Calculated properties

Sn substituting for In, with F added, near the a-HfO2/a-In2O3 interface, 3.0 Å from interface 1 on the amorphous In2O3 side / HSE (remark: one site in one model; a metastable level; the glass itself may hold the carrier; this method missed its lab check) / transition level above valence band of amorphous In2O3 (+1/0): 0.88 eV